Calculated properties

When C₁₈H₂₂Cl₄N₁₀O₃Re₂ (No. 12) is calculated with r2SCAN+rVV10, the mean Re Bader volume is 11.6 Å^3, the mean C Bader volume is 10.8 Å^3, the mean O Bader volume is 16.0 Å^3, the mean N Bader volume is 13.0 Å^3, the mean H Bader volume is 5.9 Å^3 and the mean Cl Bader volume is 31.1 Å^3.
When MnAu₆Zn₈ (No. 148) is calculated with DFT (r2SCAN), the Mn-site Vzz is 5.51 ×10²¹ V/m², the EFG asymmetry parameter η at the Mn site is 0.00, the unsigned quadrupole coupling constant (QCC) of Mn is 44.0 MHz and the frequency of the uppermost Mn NQR line is 13.2 MHz.